## magnesium nickel oxide (Mg3Ni4O8) (R-3m, no. 166), (02-21) slab, on: anion
r2SCAN+U results
adsorption energy of atomic hydrogen on a surface anion: -1.96 eV

## sodium titanium oxide (Na2Ti3O7) (P21/m, no. 11), (100) slab, on: anion
r2SCAN results
adsorption energy of atomic hydrogen on a surface anion: 0.61 eV

## cerium titanium oxide (CeTi2O6) (C2/m, no. 12), (20-1) slab, on: anion
r2SCAN results
adsorption energy of atomic hydrogen on a surface anion: -0.99 eV

## potassium sodium molybdenum oxide (K2NaMoO5) (Pbcm, no. 57), (102) slab, on: anion
r2SCAN+U results
adsorption energy of atomic hydrogen on a surface anion: -2.74 eV

## nickel titanium oxide (NiTi11O24) (Immm, no. 71), (100) slab, on: anion
r2SCAN+U results
adsorption energy of atomic hydrogen on a surface anion: -2.90 eV

## lanthanum copper nickel oxide (La12CuNi5O24) (P-1, no. 2), (100) slab, on: anion
r2SCAN+U results
adsorption energy of atomic hydrogen on a surface anion: -1.24 eV

## Mg3Mo7O24 (Pc), (010) surface, on: anion
r2SCAN+U results
adsorption energy of atomic hydrogen on a surface anion: -1.81 eV

## strontium chromium oxide (Sr3CrO5) (P4/ncc, no. 130), (101) slab, on: anion
r2SCAN+U results
adsorption energy of atomic hydrogen on a surface anion: -1.08 eV